Formula & Symmetry & Method & Result \\
\hline
AgCsSiF$_{6}$ & P312, trigonal & r²SCAN shifted to the HSE06 gap & direct-transition absorption onset at α = 1 × 10⁴ cm⁻¹ 7.44 eV; computed absorption onset relative to the band gap 1.99 eV; direct-transition absorption onset at α = 10 × 10⁴ cm⁻¹ 8.59 eV; α$_{dir}$(589 nm) 0.00 per μm; limiting efficiency of a 0.5-micrometre-thick solar cell based on the direct absorption spectrum 0.0 % \\
Y2RhIrZn & Imm2 & r2SCAN meta-GGA & electric field gradient (EFG) V$_{zz}$ at yttrium nuclei -6.36 ×10²¹ V/m²; Y quadrupolar asymmetry parameter η$_{Q}$ 0.51; electric field gradient (EFG) V$_{zz}$ at rhodium nuclei -15.4 ×10²¹ V/m²; Rh quadrupolar asymmetry parameter η$_{Q}$ 0.81; electric field gradient (EFG) V$_{zz}$ at zinc nuclei 10.4 ×10²¹ V/m²; Zn quadrupolar asymmetry parameter η$_{Q}$ 0.43 \\
Ac$_{3}$YRb$_{4}$O$_{8}$ & R$\bar{3}$m, rhombohedral & r2SCAN meta-GGA & m$_{h}$* (ab plane) 1.2 m_0; hole eff. mass (c direction) 2.9 m_0 \\
AgK$_{5}$O$_{2}$Se & P4/mmm, tetragonal & r²SCAN+rVV10 & closest Ag–O contact distance 2.00 angstrom; closest K–O contact distance 2.58 angstrom; closest K–Se contact distance 3.45 angstrom \\
Pt$_{2}$YSr & P4/mmm, tetragonal & r2SCAN meta-GGA & hyperbolic window width 0.00 eV; interband ε$_{2}$ averaged over 800–2500 nm 13 \\
Ga$_{4}$Ba$_{5}$Se$_{10}$ & Fmm2, orthorhombic & r²SCAN+rVV10 & volume per atom 28.3 Å3/atom \\
Te3SeO8 & P-1 & r²SCAN+rVV10 & avg. Bader charge (Te) 2.50 e; avg. Bader charge (Se) 2.07 e; avg. Bader charge (O) -1.20 e \\
FrAgPaSe3 & Cmcm & r²SCAN+rVV10 & electric field gradient (EFG) V$_{zz}$ at francium nuclei 15.4 ×10²¹ V/m²; Fr quadrupolar asymmetry parameter η$_{Q}$ 0.20; electric field gradient (EFG) V$_{zz}$ at silver nuclei -2.71 ×10²¹ V/m²; Ag quadrupolar asymmetry parameter η$_{Q}$ 0.54 \\